According to r²SCANh, monoclinic Zn<sub>8</sub>O<sub>2</sub>(AsO<sub>3</sub>)(BO<sub>3</sub>)<sub>2</sub>(OH)<sub>3</sub> (C2) has a computed least direct gap of 1.61 eV, a computed band gap with spin-orbit coupling of 1.60 eV, a density of 4.01 g/cm³ and an energy above competing phases of 134 meV/atom.
According to B3LYP, cubic Mg<sub>26</sub>CdSe<sub>27</sub> (Fm-3m) has an energy of formation of -1.42 eV per atom.
At the r2SCAN level, Ni3CrTe4 (P-43m) shows a largest atomic moment of 2.72 μB, a magnetisation of 0.00 T, a size of the spin polarisation at Fermi level of 0.00 % and a lead of parallel spins over the best other order of -11 meV per magnetic atom.
At the r2SCAN level, PaVB4 (Cmmm) shows a volume of 10.3 Å³ per atom.
At the r2SCAN level, monoclinic Ca<sub>3</sub>BiMn<sub>4</sub>O<sub>12</sub> (Pm) shows a density of 5.76 g/cm³, an energy above competing phases of 13 meV/atom, a cohesive energy of 5.17 eV/atom and a states at Fermi level of 0.12 per eV per atom.
At the PBE0 level, cubic BeTi<sub>8</sub>Sn<sub>7</sub>F<sub>48</sub> (Fm-3m) shows a computed band gap of 4.52 eV.
According to r²SCANh, monoclinic Ag<sub>7</sub>Cd<sub>16</sub>InGa<sub>8</sub>S<sub>32</sub> (Cm) has a net moment of 0.00 μB per atom.
At the the study of a defect (r²SCAN, against HSE06's band edges) level, Be<sub>i</sub> in wurtzite CdTe (P6<sub>3</sub>mc) shows a defect's formation energy in mid-gap, under the growth that favours it of 1.54 eV and an interstitial's formation energy in mid-gap, from its element of 1.54 eV.
According to r²SCAN+rVV10, hexagonal Sc<sub>4</sub>InN<sub>3</sub> (P6<sub>3</sub>/mmc) has a shear modulus of 107 GPa and a Young's modulus of 258 GPa.
At the r2SCAN level, monoclinic KSbO<sub>2</sub> (C2/c) shows a net moment of 0.00 μB per atom.
According to an optimally tuned hybrid with spin-orbit coupling, tetragonal AgCd<sub>2</sub>GaSe<sub>4</sub> (I-42m) has a computed band gap of 1.79 eV. When AgCd2GaSe4 (phase not stated) is measured, the band gap is 1.74 eV (77 K, approximate value).
At the a hydrogen-like model (on r²SCAN+rVV10's band mass) level, P on Si's site in Cd2SnSiAs4 (I-4) (remark: a hydrogen-like estimate) shows a defect's donor level by HSE06, below the conduction-band bottom of 0.00 eV and a defect's deepest level by HSE06, from the nearer band edge of 0.00 eV.